First-principles data

Li8Te3S [Pm-3m] | r2SCAN (remark: doubtful: it includes the strain energy of another functional's geometry) | energy of mixing from Li2S and Li2Te in the Fm-3m structure: 29.55 meV/atom